{"formula": "Hf4CO2N", "sg": "P4/mmm", "case": "on the lattice of Ti4CO2N", "xc": "GGA-PBEsol", "calculated band gap [eV]": 0.00}
{"formula": "CrFe2S4", "sg": "P-1", "xc": "GGA-PBEsol", "remark": "doubtful", "formation energy [eV per atom]": -0.61}
{"formula": "ordered Sn0.5Ge0.5Se2", "sg": "C2/m", "xc": "HSE", "onset of strong absorption (10 per μm) [eV]": 2.534, "reflectance at 589 nm [%]": 29.59, "refractive index at 589 nm": 3.360, "extinction coefficient at 589 nm": 0.280, "refractive index at 193 nm": 2.287, "extinction coefficient at 193 nm": 2.833}
{"formula": "ScPt2Ni", "sg": "I4/mmm", "xc": "GGA-PBEsol", "magnetic moment [μB per atom]": 0.13}